First-principles data

crystal	system	functional	remark	net Rh growth per cycle (100 °C) [atoms/nm²]
thermally driven ALD of rhodium on the (111) face of Rh from successive pulses of Rh(C5H7O2)(CO)2, O2 and NH3	doses: 10 Pa for 2 s then 100 Pa for 10 s then 100 Pa for 10 s, with 5 s purges, acac: acetylacetonate	a mean-field microkinetic model on RPBE//rev-vdW-DF2 (worse than guessing on published processes)	this model missed its lab check; depends on steps whose barriers are unknown; the model has no sink for the precursor's carbon, so any that stays limits growth; no growth of Rh, with solid C favoured; that may be false, as this functional puts deposition too far uphill	0.00